Simulation summary

SnP₂N₄ (#35) / DFT-r2SCAN / B/G ratio 1.13 / longitudinal speed of sound 6.50 km s⁻¹ / speed of sound (transverse waves) 4.14 km s⁻¹ / mean acoustic wave velocity 4.55 km s⁻¹ / characteristic Debye temperature Θ 567 K / amorphous limit of the lattice thermal conductivity 1.4 W/mK
MnTa2S6 (P-1) / r²SCAN+rVV10 / B/G ratio 1.95 / longitudinal speed of sound 3.29 km s⁻¹ / speed of sound (transverse waves) 1.81 km s⁻¹ / mean acoustic wave velocity 2.02 km s⁻¹ / characteristic Debye temperature Θ 217 K / amorphous limit of the lattice thermal conductivity 0.50 W/mK
AlCu₄Ca₂Si₃ (#115) / DFT-r2SCAN (remark: metallic, and in good metals electrons carry most of the heat) / B/G ratio 1.76 / longitudinal speed of sound 6.12 km s⁻¹ / speed of sound (transverse waves) 3.48 km s⁻¹ / mean acoustic wave velocity 3.87 km s⁻¹ / characteristic Debye temperature Θ 455 K / amorphous limit of the lattice thermal conductivity 1.1 W/mK
Pt₃Se₄ (#227) / DFT-r2SCAN (remark: metallic, and in good metals electrons carry most of the heat) / B/G ratio 3.70 / longitudinal speed of sound 3.96 km s⁻¹ / speed of sound (transverse waves) 1.76 km s⁻¹ / mean acoustic wave velocity 1.99 km s⁻¹ / characteristic Debye temperature Θ 215 K / amorphous limit of the lattice thermal conductivity 0.55 W/mK
ZnCaSiO₄ (#63) / DFT-r2SCAN / B/G ratio 2.63 / longitudinal speed of sound 7.09 km s⁻¹ / speed of sound (transverse waves) 3.56 km s⁻¹ / mean acoustic wave velocity 4.00 km s⁻¹ / characteristic Debye temperature Θ 519 K / amorphous limit of the lattice thermal conductivity 1.5 W/mK
ThCr2Si2-type Co₂SrP₂ / DFT-r2SCAN (remark: metallic, and in good metals electrons carry most of the heat) / B/G ratio 1.75 / longitudinal speed of sound 5.46 km s⁻¹ / speed of sound (transverse waves) 3.11 km s⁻¹ / mean acoustic wave velocity 3.46 km s⁻¹ / characteristic Debye temperature Θ 405 K / amorphous limit of the lattice thermal conductivity 1.0 W/mK
Sn₄Ni₂Sr₃ (#12) / DFT-r2SCAN (remark: metallic, and in good metals electrons carry most of the heat) / B/G ratio 1.92 / longitudinal speed of sound 3.78 km s⁻¹ / speed of sound (transverse waves) 2.10 km s⁻¹ / mean acoustic wave velocity 2.34 km s⁻¹ / characteristic Debye temperature Θ 233 K / amorphous limit of the lattice thermal conductivity 0.50 W/mK
Pt₂Mg (#141) / DFT-r2SCAN (remark: metallic, and in good metals electrons carry most of the heat) / B/G ratio 2.41 / longitudinal speed of sound 4.32 km s⁻¹ / speed of sound (transverse waves) 2.23 km s⁻¹ / mean acoustic wave velocity 2.50 km s⁻¹ / characteristic Debye temperature Θ 299 K / amorphous limit of the lattice thermal conductivity 0.79 W/mK
Ni₅Co₃ (#65) / DFT-r2SCAN (remark: metallic, and in good metals electrons carry most of the heat) / B/G ratio 2.84 / longitudinal speed of sound 5.91 km s⁻¹ / speed of sound (transverse waves) 2.89 km s⁻¹ / mean acoustic wave velocity 3.25 km s⁻¹ / characteristic Debye temperature Θ 440 K / amorphous limit of the lattice thermal conductivity 1.3 W/mK
Sc2ReB6 (Pbam) / DFT-r2SCAN (remark: metallic, and in good metals electrons carry most of the heat) / B/G ratio 1.12 / longitudinal speed of sound 8.87 km s⁻¹ / speed of sound (transverse waves) 5.66 km s⁻¹ / mean acoustic wave velocity 6.22 km s⁻¹ / characteristic Debye temperature Θ 869 K / amorphous limit of the lattice thermal conductivity 2.5 W/mK
Cs2Cu(SeO4)2·4H2O (P21/c) / DFT-r2SCAN / B/G ratio 2.21 / longitudinal speed of sound 3.20 km s⁻¹ / speed of sound (transverse waves) 1.70 km s⁻¹ / mean acoustic wave velocity 1.90 km s⁻¹ / characteristic Debye temperature Θ 238 K / amorphous limit of the lattice thermal conductivity 0.65 W/mK
Al₈Fe₄Zr (#139) / DFT-r2SCAN (remark: metallic, and in good metals electrons carry most of the heat) / B/G ratio 1.35 / longitudinal speed of sound 7.28 km s⁻¹ / speed of sound (transverse waves) 4.44 km s⁻¹ / mean acoustic wave velocity 4.91 km s⁻¹ / characteristic Debye temperature Θ 605 K / amorphous limit of the lattice thermal conductivity 1.5 W/mK
PdBaSi₄ (#12) / DFT-r2SCAN (remark: metallic, and in good metals electrons carry most of the heat) / B/G ratio 1.35 / longitudinal speed of sound 5.18 km s⁻¹ / speed of sound (transverse waves) 3.17 km s⁻¹ / mean acoustic wave velocity 3.50 km s⁻¹ / characteristic Debye temperature Θ 380 K / amorphous limit of the lattice thermal conductivity 0.86 W/mK
Sn₃IrRh₂Sc₃ (#189) / DFT-r2SCAN (remark: metallic, and in good metals electrons carry most of the heat) / B/G ratio 2.99 / longitudinal speed of sound 4.66 km s⁻¹ / speed of sound (transverse waves) 2.24 km s⁻¹ / mean acoustic wave velocity 2.52 km s⁻¹ / characteristic Debye temperature Θ 281 K / amorphous limit of the lattice thermal conductivity 0.72 W/mK
GaSc₄SiC₂ (#187) / DFT-r2SCAN (remark: metallic, and in good metals electrons carry most of the heat) / B/G ratio 1.49 / longitudinal speed of sound 7.18 km s⁻¹ / speed of sound (transverse waves) 4.27 km s⁻¹ / mean acoustic wave velocity 4.73 km s⁻¹ / characteristic Debye temperature Θ 550 K / amorphous limit of the lattice thermal conductivity 1.3 W/mK
Ga₂Sc₅Te (#140) / DFT-r2SCAN (remark: metallic, and in good metals electrons carry most of the heat) / B/G ratio 1.77 / longitudinal speed of sound 5.28 km s⁻¹ / speed of sound (transverse waves) 3.00 km s⁻¹ / mean acoustic wave velocity 3.34 km s⁻¹ / characteristic Debye temperature Θ 357 K / amorphous limit of the lattice thermal conductivity 0.81 W/mK
GaMgSr₃ (#63) / DFT-r2SCAN (remark: metallic, and in good metals electrons carry most of the heat) / B/G ratio 1.43 / longitudinal speed of sound 3.52 km s⁻¹ / speed of sound (transverse waves) 2.12 km s⁻¹ / mean acoustic wave velocity 2.34 km s⁻¹ / characteristic Debye temperature Θ 210 K / amorphous limit of the lattice thermal conductivity 0.39 W/mK
GaTi₄Sb (#124) / DFT-r2SCAN (remark: metallic, and in good metals electrons carry most of the heat) / B/G ratio 1.61 / longitudinal speed of sound 5.84 km s⁻¹ / speed of sound (transverse waves) 3.40 km s⁻¹ / mean acoustic wave velocity 3.77 km s⁻¹ / characteristic Debye temperature Θ 429 K / amorphous limit of the lattice thermal conductivity 1.0 W/mK
Ga₂PtNi₃ (#65) / DFT-r2SCAN (remark: metallic, and in good metals electrons carry most of the heat) / B/G ratio 2.97 / longitudinal speed of sound 4.99 km s⁻¹ / speed of sound (transverse waves) 2.41 km s⁻¹ / mean acoustic wave velocity 2.71 km s⁻¹ / characteristic Debye temperature Θ 349 K / amorphous limit of the lattice thermal conductivity 1.0 W/mK
Ti4AuPN2 (P-6m2) / DFT-r2SCAN (remark: metallic, and in good metals electrons carry most of the heat) / B/G ratio 1.99 / longitudinal speed of sound 6.69 km s⁻¹ / speed of sound (transverse waves) 3.67 km s⁻¹ / mean acoustic wave velocity 4.09 km s⁻¹ / characteristic Debye temperature Θ 522 K / amorphous limit of the lattice thermal conductivity 1.4 W/mK
NiPt3 (Imm2) / DFT-r2SCAN (remark: metallic, and in good metals electrons carry most of the heat) / B/G ratio 3.26 / longitudinal speed of sound 4.25 km s⁻¹ / speed of sound (transverse waves) 1.98 km s⁻¹ / mean acoustic wave velocity 2.23 km s⁻¹ / characteristic Debye temperature Θ 273 K / amorphous limit of the lattice thermal conductivity 0.77 W/mK
Ta₄CuTe₄Se₄ (#216) / DFT-r2SCAN (remark: metallic, and in good metals electrons carry most of the heat) / B/G ratio 3.72 / longitudinal speed of sound 3.29 km s⁻¹ / speed of sound (transverse waves) 1.46 km s⁻¹ / mean acoustic wave velocity 1.65 km s⁻¹ / characteristic Debye temperature Θ 169 K / amorphous limit of the lattice thermal conductivity 0.41 W/mK
In₄Pt₅Pd₄ (#87) / DFT-r2SCAN (remark: metallic, and in good metals electrons carry most of the heat) / B/G ratio 3.75 / longitudinal speed of sound 4.05 km s⁻¹ / speed of sound (transverse waves) 1.80 km s⁻¹ / mean acoustic wave velocity 2.03 km s⁻¹ / characteristic Debye temperature Θ 237 K / amorphous limit of the lattice thermal conductivity 0.66 W/mK
RhSc₃Si₃ (#12) / DFT-r2SCAN (remark: metallic, and in good metals electrons carry most of the heat) / B/G ratio 1.58 / longitudinal speed of sound 7.14 km s⁻¹ / speed of sound (transverse waves) 4.18 km s⁻¹ / mean acoustic wave velocity 4.64 km s⁻¹ / characteristic Debye temperature Θ 533 K / amorphous limit of the lattice thermal conductivity 1.3 W/mK
C₁₂H₁₂Br₂N₂Zn (#2) / r²SCAN+rVV10 / B/G ratio 3.14 / longitudinal speed of sound 3.22 km s⁻¹ / speed of sound (transverse waves) 1.52 km s⁻¹ / mean acoustic wave velocity 1.71 km s⁻¹ / characteristic Debye temperature Θ 226 K / amorphous limit of the lattice thermal conductivity 0.69 W/mK
MoWSe₄ (#164) / r²SCAN+rVV10 / B/G ratio 1.40 / longitudinal speed of sound 3.54 km s⁻¹ / speed of sound (transverse waves) 2.14 km s⁻¹ / mean acoustic wave velocity 2.36 km s⁻¹ / characteristic Debye temperature Θ 257 K / amorphous limit of the lattice thermal conductivity 0.58 W/mK
VP2O6 (C2/c) / r²SCAN+U / B/G ratio 1.62 / longitudinal speed of sound 7.01 km s⁻¹ / speed of sound (transverse waves) 4.08 km s⁻¹ / mean acoustic wave velocity 4.53 km s⁻¹ / characteristic Debye temperature Θ 594 K / amorphous limit of the lattice thermal conductivity 1.6 W/mK
BaMgAlSi2 (I-4m2) / DFT-r2SCAN (remark: metallic, and in good metals electrons carry most of the heat) / B/G ratio 1.50 / longitudinal speed of sound 5.31 km s⁻¹ / speed of sound (transverse waves) 3.16 km s⁻¹ / mean acoustic wave velocity 3.50 km s⁻¹ / characteristic Debye temperature Θ 368 K / amorphous limit of the lattice thermal conductivity 0.81 W/mK
Mn₄GeSe₈ (#216) / DFT-r2SCAN (remark: metallic, and in good metals electrons carry most of the heat) / B/G ratio 2.42 / longitudinal speed of sound 3.69 km s⁻¹ / speed of sound (transverse waves) 1.91 km s⁻¹ / mean acoustic wave velocity 2.13 km s⁻¹ / characteristic Debye temperature Θ 225 K / amorphous limit of the lattice thermal conductivity 0.52 W/mK
Al₄P₆S₁₈ (#5) / r²SCAN+rVV10 / B/G ratio 1.52 / longitudinal speed of sound 4.97 km s⁻¹ / speed of sound (transverse waves) 2.94 km s⁻¹ / mean acoustic wave velocity 3.26 km s⁻¹ / characteristic Debye temperature Θ 355 K / amorphous limit of the lattice thermal conductivity 0.81 W/mK
PdCrHf₂ (#123) / DFT-r2SCAN (remark: metallic, and in good metals electrons carry most of the heat) / B/G ratio 2.60 / longitudinal speed of sound 4.03 km s⁻¹ / speed of sound (transverse waves) 2.03 km s⁻¹ / mean acoustic wave velocity 2.27 km s⁻¹ / characteristic Debye temperature Θ 262 K / amorphous limit of the lattice thermal conductivity 0.67 W/mK
Cr₅Te₆Se₂ (#12) / DFT-r2SCAN (remark: metallic, and in good metals electrons carry most of the heat) / B/G ratio 1.77 / longitudinal speed of sound 3.53 km s⁻¹ / speed of sound (transverse waves) 2.00 km s⁻¹ / mean acoustic wave velocity 2.23 km s⁻¹ / characteristic Debye temperature Θ 227 K / amorphous limit of the lattice thermal conductivity 0.49 W/mK